crystal	space group	system	functional	remark	substitution energy [eV]
tetragonal germanium oxide	-	substitutional N on the O site, 1 in 16	BLYP	doubtful: it includes the strain energy of another functional's geometry	4.35
AlB2-type HfB2	P6/mmm	O substituting for B, 1 in 16	r²SCAN	-	1.86
Ga3Al3As3SbP2	P31m	Sn substituting for Ga, 1 in 9	WC	doubtful: it includes the strain energy of another functional's geometry	1.19
ordered Ge1.5Si1.5N4	Imm2, No. 44	substitutional B on the Ge site (6-fold site), 1 in 6	PBEsol	-	1.32
ordered Ge0.2Si0.8C	P3m1, No. 156	substitutional Al on the Si site (site 2 of 4), 1 in 16	optB86b-vdW	doubtful: it includes the strain energy of another functional's geometry	1.37
GeBi2S2Te2	-	substitutional Se on the S site (6-fold site) in a sheet, 1 in 8	PBEsol	-	0.10
w-aluminium nitride	-	substitutional Sn on the Al site, 1 in 24	TPSS	doubtful: it includes the strain energy of another functional's geometry	5.65
NaBeAs	P63/mmc, No. 194	substitutional Fe on the Be site, 1 in 8	LDA	-	2.19
Mg2VBr6	P-31m, No. 162	substitutional Cd on the Mg site, 1 in 6	r²SCAN	doubtful: it includes the strain energy of another functional's geometry	2.06
Cd3Zn3S4Se2	P3m1, No. 156	substitutional P on the S site (site 1 of 4), 1 in 12	PET-OMat-S (machine-learned potential)	-	1.99
CoNi3Si8	Cmmm, No. 65	substitutional Fe on the Ni site (site 1 of 2), 1 in 6	PBE	-	-0.32
MnO2	P42nm	P substituting for O, 1 in 24	PBE	doubtful	2.59
Li4RhH4	I4/m	Ni substituting for Rh, 1 in 4	r²SCAN	doubtful: it includes the strain energy of another functional's geometry	1.18
Ti2NbMoN4	P-3m1, No. 164	substitutional Sb on the Mo site, 1 in 4	PBE	doubtful: it includes the strain energy of another functional's geometry	5.19
periclase (magnesia)	-	substitutional Cl on the O site, 1 in 16	SevenNet-l3i5 (machine-learned potential)	-	5.60
Mg3Zn2O5	R-3m	Ga substituting for Zn, 1 in 8	PBE+D3(BJ)	doubtful: it includes the strain energy of another functional's geometry	1.13
HfZrGe2O8	I-4, No. 82	substitutional Ga on the Ge site (site 2 of 2), 1 in 4	PBE	doubtful: it includes the strain energy of another functional's geometry	1.07
ordered Cd0.5Zn0.5O	P3m1, No. 156	substitutional Cu on the Zn site, under -2.4% of biaxial strain in the (0001) plane (on the ordered crystal's own axes), 1 in 9	PET-OMat-S+D3(BJ) (machine-learned potential)	-	2.65
tungsten semicarbide	P-31m, No. 162	substitutional F on the C site (site 1 of 2), 1 in 9	PBEsol	doubtful: it includes the strain energy of another functional's geometry	3.19
zirconium mononitride	P63/mmc, No. 194	substitutional O on the N site, 1 in 18	PBEsol	doubtful: it includes the strain energy of another functional's geometry	-1.43
ordered W0.75Mo0.25Se2	Pmm2, No. 25	substitutional S on the Se site (site 3 of 4), 1 in 16	PET-OMat-S+D3(BJ) (machine-learned potential)	-	-0.58
SnGeSi4N8	Pm, No. 6	substitutional S on the N site (site 3 of 8), 1 in 16	PBE+D3	doubtful: it includes the strain energy of another functional's geometry	3.22
TiMoN2	P63/mmc, No. 194	substitutional vanadium on the Mo site, 1 in 8	PET-MAD-S 1.6 (machine-learned potential)	-	-1.21
ordered GaSe0.5S0.5	P-6m2, No. 187	substitutional Cd on the Ga site (next to 1 Ga and 3 Se), 1 in 16	BLYP+D3	doubtful: it includes the strain energy of another functional's geometry	0.69